| Compound | Space group | Theory | Remark | Calculated exciton binding energy included in the optical gap [eV] |
|---|---|---|---|---|
| cubic ZnS | - | the Wannier-Mott model (on r2SCAN's masses and permittivity) | by the Wannier-Mott model | 0.06 |
| CaZnOS | No. 186 | the Wannier-Mott model (on r2SCAN's masses and permittivity) | by the Wannier-Mott model | 0.13 |